## MoPt₂ [Immm, orthorhombic]
PBEsol+DMFT results
max. long-lived d moment (PM state): 0.095 μB
largest instantaneous d-shell magnetic moment: 1.787 μB
effective mass enhancement: 1.082

## PdNi₂InSb [P3m1, trigonal], +1% biaxial strain in the (0001) plane
PBEsol+DMFT results
max. long-lived d moment (PM state): 0.100 μB
largest instantaneous d-shell magnetic moment: 0.986 μB
effective mass enhancement: 1.299

## Fe₅Pt₆Ni [Cmmm, orthorhombic]
PBEsol+DMFT results
max. long-lived d moment (PM state): 2.772 μB
largest instantaneous d-shell magnetic moment: 2.943 μB

## Co₄Ni [Immm, orthorhombic], -0.8% biaxial strain in the (100) plane
PBEsol+DMFT results
max. long-lived d moment (PM state): 0.864 μB
largest instantaneous d-shell magnetic moment: 1.638 μB
effective mass enhancement: 2.295

## Ni₃AuS [Pm3̄m, cubic]
PBEsol+DMFT results
max. long-lived d moment (PM state): 0.243 μB
largest instantaneous d-shell magnetic moment: 0.971 μB
effective mass enhancement: 1.783

## Zr₄CoPdP₂ [Pm, monoclinic]
PBEsol+DMFT results
max. long-lived d moment (PM state): 0.125 μB
largest instantaneous d-shell magnetic moment: 1.446 μB
effective mass enhancement: 1.063

## Mn₂CoIn [F4̄3m, cubic], +1.2% biaxial strain in the (001) plane
PBEsol+DMFT results
max. long-lived d moment (PM state): 3.305 μB
largest instantaneous d-shell magnetic moment: 3.518 μB

## CrRh3 [Pm-3m], +3.6% uniaxial strain along [111], other dimensions held
PBEsol+DMFT results
max. long-lived d moment (PM state): 2.332 μB
largest instantaneous d-shell magnetic moment: 3.043 μB